DFT results

formula	symmetry	system	method	remark	result
Mo2Se3Te	P3m1	neutral missing Se atom (site 1 of 3), 24-atom cell	rev-vdW-DF2	-	computed energy separation between the highest filled and lowest empty states 0.032 eV
In7AlP7As	Pm	neutral missing P atom (site 6 of 7), 32-atom cell	TASK	-	computed energy separation between the highest filled and lowest empty states 0.000 eV
Ga2Al2AsSb3	Pm	neutral Sb vacancy (site 6 of 6), 32-atom cell	HSE06 hybrid DFT	-	computed energy separation between the highest filled and lowest empty states 0.000 eV
Hf3Sn2S7Se3	P3m1	Sb on the Se site (site 3 of 3), 1 in 9	HSE06+D3(BJ)	-	computed energy separation between the highest filled and lowest empty states 0.000 eV
In7AlSb8	Amm2	neutral Al-on-In antisite (site 2 of 4), 32-atom cell	DFT (PBEsol)	-	computed energy separation between the highest filled and lowest empty states 0.000 eV
Nb3Al2C	P4132	-	AM05	-	computed energy separation between the highest filled and lowest empty states 0.000 eV
Sn3Ge4S3Se4	Cm	Li substituting for Ge (site 2 of 4), 1 in 12	r2SCAN meta-GGA	-	computed energy separation between the highest filled and lowest empty states 0.000 eV
Mg2GeO4	I41/amd	Mo on the Ge site, 1 in 4	r2SCAN0	-	computed energy separation between the highest filled and lowest empty states 3.359 eV; total spin moment per cell 2 μ_B; maximum local spin moment 1.643 μ_B
SrCaCr2O8	I-4m2	neutral missing O atom (site 1 of 2), 36-atom cell	DFT (PBEsol)	-	computed energy separation between the highest filled and lowest empty states 0.000 eV
Cd3Hg2ZnS6	P3m1	-	DFT-LDA	-	computed energy separation between the highest filled and lowest empty states 0.171 eV
H2VSeO5	P-1	Sb on the Se site, 1 in 4	DD-PBE0	-	computed energy separation between the highest filled and lowest empty states 1.843 eV; total spin moment per cell 3 μ_B; maximum local spin moment 0.807 μ_B
SbTe	P-3m1	Cr on the Sb site (site 3 of 3), 1 in 18	r2SCAN+D3(BJ)	doubtful: the moment doesn't fit the electron count, so bands are partly filled on this k-mesh	computed energy separation between the highest filled and lowest empty states 0.000 eV
La3CrAlS7	P63	-	DFT (PBEsol)	doubtful: the moment doesn't fit the electron count, so bands are partly filled on this k-mesh	computed energy separation between the highest filled and lowest empty states 0.000 eV
Ga6P5Sb	P3m1	Sn on the Ga site (site 2 of 6), 1 in 24	DFT (PBEsol)	-	computed energy separation between the highest filled and lowest empty states 0.000 eV
pyrite-type PdN2	Pa-3	Co on the Pd site, 1 in 16	HSE06 hybrid DFT	-	computed energy separation between the highest filled and lowest empty states 0.000 eV
HfVO4	C2/m	P substituting for O (site 1 of 4), 1 in 24	DFT (PBEsol)	-	computed energy separation between the highest filled and lowest empty states 0.071 eV